YVO3 (space group Pnma) (element: V) was studied in PBEsol+U+V (U and V by linear response), where its largest moment of an atom by PBEsol+U+V equals 1.54 μB.